compound & space group & functional & ΔE vs. fluorite phase [meV per atom] \\
\hline
ε-TiH2 & I4/mmm & PET-OMAD-S (machine-learned potential) & 0.30 \\